Task: estimate the r²SCAN result for C on As's site in CuAu-I ordered InGaAs2 (P-4m2) (In and Ga in alternate (001) planes (the real alloy is mostly random), charge -1) (remark: such values missed their lab check; one k-point can split like atoms by about 0.3 eV).
Answer: initial-state As 3d binding-energy shift from the perfect crystal (mean over 4 atoms 3.9 Å from the defect's centre) -0.26 eV, initial-state As 3d binding-energy shift from the perfect crystal (mean over 2 atoms 4.0 Å from the defect's centre) -0.27 eV, initial-state As 3d binding-energy shift from the perfect crystal (mean over 2 atoms 4.1 Å from the defect's centre) -0.24 eV and initial-state As 3d binding-energy shift from the perfect crystal (mean over 3 atoms 4.3 Å from the defect's centre) -0.25 eV

Q: What does r²SCAN give for the hydrogen–vacancy complex (Hᵢ–V_B) in cubic boron monoarsenide (q = -2) (remark: such values missed their lab check)?
A: The initial-state As 3d binding-energy shift from the perfect crystal (one atom 1.9 Å from the defect's centre) is -0.87 eV and the initial-state As 3d binding-energy shift from the perfect crystal (mean over 3 atoms 2.2 Å from the defect's centre) is -2.11 eV.